## monoclinic HfO2 in P21/c, In on Hf's site next to Ti on Hf's site, charge 0, spin 1/2, about C1 symmetry
HSE06 results
remark: a lower, rearranged state exists
net spin magnetization summed over all Hf sites: -0.01 electrons
net spin magnetization summed over all In sites: 0.00 electrons
net spin magnetization summed over all O sites: 1.05 electrons
net spin magnetization summed over all Ti sites: -0.03 electrons

## Ru in P63/mmc, ordered alloy with Sb on 1 of 16 Ru sites, neutral Ru15Sb cell of symmetry P-6m2, in tension along [0001], other stresses relaxed
r2SCAN results
remark: run without spin, though a magnetic state lies lower at the highest stress
lateral strain ε_lat normal to the plane containing the load axis and [2-1-10] at 1% longitudinal tensile strain: -0.2 %
lateral strain ε_lat normal to the plane containing the load axis and [2-1-10] at 2.5% longitudinal tensile strain: -0.6 %
lateral strain ε_lat normal to the plane containing the load axis and [2-1-10] at 5% longitudinal tensile strain: -1.0 %
lateral strain ε_lat normal to the plane containing the load axis and [2-1-10] at 7.5% longitudinal tensile strain: -1.5 %
lateral strain ε_lat normal to the plane containing the load axis and [2-1-10] at 8.8% longitudinal tensile strain: -1.7 %
lateral strain ε_lat normal to the plane containing the load axis and [2-1-10] at 10% longitudinal tensile strain: -1.9 %

## β-Si3N4(0001) terminated with 6.0 NH2 and 6.0 NH groups per nm², reaction N-H* + MnCp2 → N-Mn(C5H5)* + CpH (first ligand exchange), surface supercell of 1.50 nm²
RPBE//r2SCAN+rVV10 results
remark: not checked against measurements; a bond of the adsorbed molecule has already changed
reactant adsorption energy (negative if bound): 0.52 eV

## Ge(OH)3-OSiH3 + OH⁻ reaction (aqueous, Ge-O cleavage, SiGe oxide cluster model), 1 M etchant, no further explicit water, associative path
ωB97M-V/C-PCM//B3LYP-D4 results
remark: this method missed its lab check; the change with temperature is unreliable; with so few waters the barrier may be far off
base-10 logarithm of the per-bond Eyring rate in s⁻¹ at 80 °C and an etchant concentration of 1 mol L⁻¹: 7.6

## gas-phase MoO2F2 + SiCl3 abstraction product complex before separation into MoO2F and SiCl3F, doublet state
ωB97X-D3(BJ) results
relative entropy at 298 K and 1 bar (vs. separated reactants): -145.3 J/(mol K)
molybdenum–chlorine interatomic distance for the additional bond joining the reactants: 2.62 angstrom
Mo-Cl MBO (additional reactant–reactant bond): 0.35
Hirshfeld fragment charge (first reactant): -0.43 e
net spin population on the first reactant fragment: 0.92

## wurtzite Al0.67Sc0.33N(0001) film sandwiched between Ti-terminated TiN(111) electrodes under short-circuit conditions, 8 cation planes, ordered alloy, zigzag minority-cation chains, rock-salt TiN matched to film, abrupt, single domain, W-for-metal swap in the first electrode plane at the top interface, polarized away from the top interface
TASK on r2SCAN+rVV10 geometries results
remark: not checked against measurements; the electrode is strained by up to 5.6%; an electrode reconstructed
ΔSBH_n (top interface, relative to unmodified): 0.04 eV

## 4H-silicon carbide in P6_3mc, C self-interstitial adjacent to Si-site Ti, 4H polytype, charge 0, on the Si site with 4 C at 1.88 to 1.89 Å and the C site with 4 Si at 1.89 Å, atom: Ti with 6 C at 2.01 to 2.80 Å, part of the defect
r2SCAN ΔSCF results
remark: such values missed their lab check, which had only other elements
ΔEB(Ti 2p) relative to Ti_Si (q = 0): -0.93 eV
initial-state contribution to the Ti 2p core-level shift relative to substitutional Ti on the Si site in charge state 0: -0.88 eV
final-state contribution to the Ti 2p core-level shift relative to Ti on the Si site in charge state 0: -0.05 eV

## Si(110) covered with hydrogen except at the reacting site, gain peak (mostly the Si-H stretch of SiH bonded to three Si) in the infrared difference spectrum (after less before, reacting groups only, field normal to the surface, 20 cm-1 line width) of the step PH3(g) → PH2* + H* (at two bonded surface atoms (bare Ge and bare Ge)), simulation cell of 1.3 nm²
r2SCAN+rVV10 results
remark: not checked against measurements; the product may have lower forms
height-matched single-line IR intensity gained per simulation cell: 17 km/mol

## reaction Co(tmeda)Cl2(g) + 2/7 O2(g) → Co(s) + 6/7 tmeda(g) + 2/7 HCN(g) + 4/7 CO(g) + 2 HCl(g), tmeda: tetramethylethylenediamine
r2SCAN+rVV10//rev-vdW-DF2 results
remark: this method missed its lab check, putting depositions too far uphill
electronic energy change of the reaction, ΔE: 1.91 eV
ΔrG at 200 °C, pi = 1 bar for every gas: -0.09 eV
ΔrG at 300 °C, pi = 1 bar for every gas: -0.43 eV
ΔrG at 400 °C, pi = 1 bar for every gas: -0.78 eV

## Ti diffusion along the coincidence interface of Ru(0001) with Ta-terminated WC-type TaN(0001), matched at 16:13 surface cells, rotated by 13.9°, TaN strained by 2.2% and 2.2%
PBEsol results
remark: the same calculation in r2SCAN missed its lab check; an idealized interface
total activation energy for diffusion along [2-1-10]: 3.96 eV
total activation energy for diffusion along [01-10]: 3.96 eV
activation energy difference relative to bulk diffusion, along the easiest direction: -1.37 eV
lowest grain-boundary diffusion activation energy relative to bulk, including the segregation energy: -1.58 eV

## monoclinic gallium oxide, Ga-site Ti adjacent to O-site F, charge +1, spin 1/2, on the O site with 3 Ga at a mean 1.91 Å and the Ga site with 6 O at a mean 2.00 Å, about C1 symmetry, nucleus: Ga with 4 O at 1.82 to 1.87 Å, 3.39 Å from the atom with the most spin
HSE06 results
e²qQ/h for ⁶⁹Ga: 16.7 MHz
quadrupolar asymmetry parameter ηQ: 0.62
local spin population from Voronoi analysis: 0.002 electrons
local s-channel spin population (PAW-sphere projection): 0.001 electrons
spin-up minus spin-down p occupation in the atom's PAW sphere: 0.001 electrons

## N replacing O, plus added F, near the interface of an amorphous Al2O3 layer on amorphous InGaZnO4, at a depth of 2.5 Å in amorphous InGaZnO4 from interface 1
r2SCAN results
remark: one site in one model; includes a wider rearrangement of the stack; an unsure charge correction; not checked against measurements
binding energy with respect to atomic F (positive = exothermic binding), q = +4 → +4: 3.94 eV
energy required to remove the F atom to a free atom, with the Fermi level at the VBM of amorphous InGaZnO4: 2.64 eV

## periclase (magnesium oxide), Mg-site Pt, M_tot = 0 μ_B at q = +2, M_tot = 1 μ_B at q = +1
DD-r2SCAN results
remark: the carrier changes its orbital on the way; from an extrapolated curve; such barriers missed their lab check, and real ones can be far lower
classical e⁻ capture barrier (CCD curve crossing, q_initial = +2): 1.53 eV

## InGaZnO4 (IGZO), oxygen recoil atom, layered, Ga/Zn-ordered structure, axes b < a < c, bonded to 3 In and 1 Zn, 182-atom cell at 0 K, kicked along [0.04 1 0.49], 31° from pointing at a bonded neighbour, on a line that passes 1.1 Å from the O atom 2.6 Å ahead, one trajectory after a recoil of 20.6 eV
r2SCAN molecular dynamics results
remark: may be off, as a trajectory didn't conserve energy well
potential energy relative to the perfect crystal at 315 fs: 11.39 eV
potential energy relative to the perfect crystal at 468.3 fs: 10.16 eV

## single Cs atom on unsupported 1H-phase MoSe2 monolayer with a Mo vacancy and three of the Se atoms bonded to it also missing, cut from the upper face, adatom binding site reached from the lower side
r2SCAN+rVV10 results
electrons lost by Cs according to Bader charge analysis: 0.85 e
Hirshfeld magnetic moment of Cs: 0.03 μ_B
net spin magnetization: 1 μ_B
d_min(Cs–Se): 3.68 angstrom
d_min(Cs–Mo): 3.99 angstrom

## baddeleyite (zirconia), O-site F adjacent to Zr-site Al, charge +1, spin 1/2, on the O site with 3 Zr at a mean 2.09 Å, about C1 symmetry, nucleus: O with 1 Al at 1.93 Å and 3 Zr at 2.24 to 2.77 Å, 2.38 Å from the atom with the most spin
HSE06 results
remark: a lower, rearranged state exists
isotropic ¹⁷O HFCC: -34.6 MHz
anisotropic part b of the ¹⁷O hyperfine interaction (A∥ = a_iso + 2b): -32.7 MHz
eQV_zz/h at the ¹⁷O nucleus: -3.29 MHz
quadrupolar asymmetry parameter ηQ: 0.85
local spin population from Voronoi analysis: 0.200 electrons
local s-channel spin population (PAW-sphere projection): 0.006 electrons

## wz-AlN:Ca,Hf with 16.7% Ca and 16.7% Hf as percentages of all cation sites, film orientation (0001), -1% biaxial strain, single quasi-random Al32Ca8Hf8N48 supercell, lowest unconstrained path located for switching 48 formula units
r2SCAN+rVV10 results
volume per cation site (TS): 24.14 Å^3
saddle-point c/a ratio: 1.601
calculated E_gap (at the transition state): 2.2 eV

## a-InZnO (In:Zn = 1:3), Zn atom (bonded to 4 O; 3.24 Å from the defect) (the lower in shift of 2 such) at an O vacancy with one H 2.2 Å away (charge -1; as H on metal; the missing O was bonded to 1 In and 3 Zn; the metals nearest to the vacant site are Zn at 1.6 Å, In at 1.9 Å, Zn at 2.1 Å, Zn at 2.2 Å and Zn at 3.2 Å)
r2SCAN results
remark: not checked against measurements; a learned potential made the glass; the structure isn't a minimum in HSE06; it may ionize in a larger cell; metals trap two of the electrons, and in HSE06 such forms are almost never as stable as charge +1; without the cell's charged background, about 0.2 eV higher per unit of positive charge; with the core hole its sign may differ
Zn 1s binding energy shift in the initial-state approximation, relative to the Zn mean in the pristine film: -0.43 eV
initial-state ΔBE(Zn 1s) vs. the same atom without the defect: 0.09 eV

## aqueous-phase ligand substitution [HfCl3(H2O)4]⁺ + Cl⁻ → [HfCl4(H2O)2] + 2 H2O
ωB97M-V/SMD//B3LYP-D4 with 12 explicit outer waters plus a DLPNO-CCSD(T) correction found without them results
remark: the same calculation in ωB97M-V/SMD missed its lab check; the method's mean absolute error on like measurements is 2.3 log units
log10 of the association constant at 25 °C: -1.0

## gaseous CrO2(NMe2)2, name: bis(dimethylamido)dioxochromium
ωB97X-D3(BJ) results
zero-point vibrational energy (ZPVE): 4.701 eV

## NbB2 (niobium diboride) in P6/mmm, Nb-site K
RPBE on r2SCAN geometries results
remark: not checked against measurements
defect formation energy of dissolved K, chemical potentials fixed by bulk K and bulk Nb: 5.62 eV

## the reaction Co(CH2CHCH2)(CO)3* → Co(CO)3* + CH2CHCH2* on Co/Si-terminated CoSi(100) precovered with 5.1 I per nm², 1.56 nm² cell
RPBE//rev-vdW-DF2 results
remark: the reactant is unbound in this method, so this means little
barrier height from the adsorbed reactant to the transition state: 2.79 eV

## amorphous In-Ga-Zn oxide (In:Ga:Zn = 1:3:2), 14 O atoms (those within 4 Å of the defect) at an O vacancy holding one H (charge +1; as H on metal; the missing O was bonded to 2 Ga and 2 Zn; nearest metals Zn at 1.7 Å, Ga at 1.9 Å, Ga at 2.3 Å, Zn at 2.4 Å and Ga at 3.4 Å)
r2SCAN results
remark: not checked against measurements; a learned potential made the glass; without the cell's charged background, about 0.2 eV higher per unit of positive charge
site-averaged initial-state O 1s CLBE shift relative to the same sites without the defect: 0.11 eV

## an O vacancy with added NH near the interface of amorphous La2O3 on amorphous SiO2, 0.5 Å into the amorphous La2O3 from interface 1
HSE06 results
remark: one site in one model; the glass itself may hold the carrier; the passivant doesn't stay bonded at the defect; a lower electronic state wasn't relaxed; includes a wider rearrangement of the stack; involves a charge at which the stack's own anions bond to each other; an unsure charge correction; its depth differs with its charge; this method missed its lab check
defect level (+6/+5) above EV of a-La2O3: 0.57 eV

## reaction ScCp3* → ScCp2* + (Cp)* on Sc/Si-terminated ScSi(010) (axes c < a < b)
r2SCAN+rVV10//rev-vdW-DF2 results
remark: this method puts whole depositions too far uphill; an adsorbate's ring lies on the surface, and has nearly left its metal
reaction energy with each species adsorbed separately: -1.13 eV

## aqueous cleavage of the Si-O bond of Si(OH)3-OB(OH)3⁻ (a cluster model of borosilicate glass) by HF2⁻ with NH4⁺, associative route in 1 M pre-associated etchant with 3 extra explicit solvent waters
ωB97M-V/C-PCM//B3LYP-D4 results
remark: this method missed its lab check; the change with temperature is unreliable
log10 of the reaction rate per bond in 1/s from the Eyring equation at 80 °C with the preassociated etchant complex at 1 M: 5.9

## a-GaZnO (Ga:Zn = 1:5), O atom (neighbours Ga at 1.88 Å (which has 4 O), Zn at 1.94 Å (4 O), Zn at 2.05 Å (4 O), Zn at 2.27 Å (4 O); 2.79 Å from the defect) at an O vacancy (charge +2; the missing O was bonded to 4 Zn; nearest metals Zn at 2.1 Å, Zn at 2.6 Å, Zn at 2.7 Å, Zn at 2.8 Å and Zn at 3.4 Å), 1 eV smearing, energy calibration from the experimental ZnO peak position
r2SCAN with a full core hole results
remark: not checked against measurements; a learned potential made the glass
oxygen K-edge photoabsorption cross section at peak 1 of 4: 0.92 Mb
peak absorption cross section at the oxygen K edge (2nd peak out of 4): 0.87 Mb
O K-edge XAS peak height (absolute cross section, 3rd of 4 peaks): 0.83 Mb
cross section at the 4th of 4 maxima in the O K-edge XANES: 0.57 Mb

## isolated slab with 6 metal-atom layers built from bulk antipolar Pbca ZrO2 in the (001) orientation, indices based on a 10.1 × 5.3 × 5.1 Å cell, adsorbate-free, 1 Si on the Zr sublattice per 53 Å² cell, dopants in the second cation plane from the surface
LDA on r2SCAN+rVV10 geometries results
remark: not checked against measurements
dissolution energy of SiO2 (α-cristobalite) with formation of monoclinic ZrO2: 0.749 eV per Si
ΔE_vac(doped) − ΔE_vac(undoped) with ΔE_vac taken as dopant-side face minus far face: 0.90 eV

## surface reaction between Al(CH3)3Cl* and WO2Cl* giving Al(CH3)2Cl* and WO2(CH3)Cl* on tungsten (110)
optB88-vdW//rev-vdW-DF2 results
remark: the same calculation in rev-vdW-DF2 missed its lab check; a bond is so stretched that an adsorbate may be little more than its pieces; only an estimate, as no saddle converged
activation energy relative to the separately adsorbed reactants: 1.07 eV

## cubic scandium oxide, Sc-site Zr adjacent to Sc-site Zr, ground-state structure at each charge state q
r2SCAN results
remark: not checked against measurements
relaxation volume ΔV_rel of the 0 charge state: 6.3 Å^3
lowest (most negative or least positive) strain derivative of the formation energy among defect orientations, (001) biaxial tension, q = 0: -87 meV/%
max. slope of formation energy vs. (001) biaxial tensile strain across orientational variants of the defect, charge 0: -70 meV/%
strain derivative of the defect formation energy for uniaxial stress along [110] (tensile strain positive), charge state 0, minimum over defect orientations: -52 meV/%
highest slope of formation energy vs. tensile strain among defect orientations, uniaxial stress along [110], charge 0: -14 meV/%

## Ga on Si's site near the interface of Si3N4 on the polar faces of GaN, 2.6 Å into the amorphous Si3N4 from interface 1, the Ga face, (0001), of GaN against Si3N4, at a site bonded to 4 N, Fermi level at the VBM of GaN, against α-Ga and Si
HISS results
remark: one site in one model; the defect moves or rebonds away from this site; a hybrid's energy for a metal is a doubtful reference; not checked against measurements
formation energy, charge state 0: 3.99 eV
formation energy, charge state -1: 5.14 eV

## protolysis transition state (ZrCl4 + (CH3)3CNH2 → Zr((CH3)3CNH)Cl3 + HCl, gas phase), via the spin-singlet route
ωB97X-D3(BJ) results
r_Zr–Cl (breaking bond): 3.14 angstrom
breaking-bond Zr-Cl MBO: 0.22
r_H–N (breaking bond): 2.37 angstrom
breaking-bond H-N MBO: 0.00
length of the forming Zr–N bond: 2.00 angstrom
Mayer bond order (MBO) of the Zr–N bond being formed: 1.05